## tetragonal ScRhSn4 [I4/mcm, No. 140]
r2SCAN results
scandium electric field gradient (Vzz): -2.42 ×10²¹ V/m²
EFG asymmetry (Sc): 0.00
modulus of the scandium nuclear quadrupole coupling e²Qq/h: 12.9 MHz
maximum scandium nuclear quadrupole resonance (NQR) frequency: 2.75 MHz
tin electric field gradient (Vzz): 13.8 ×10²¹ V/m²
EFG asymmetry (Sn): 0.03

## hexagonal Ca3Co(CN)3 [P63/m, No. 176]
r2SCAN results
calcium electric field gradient (Vzz): 2.83 ×10²¹ V/m²
EFG asymmetry (Ca): 0.41
modulus of the calcium nuclear quadrupole coupling e²Qq/h: 2.80 MHz
maximum calcium nuclear quadrupole resonance (NQR) frequency: 0.589 MHz
cobalt electric field gradient (Vzz): 0.41 ×10²¹ V/m²
EFG asymmetry (Co): 0.00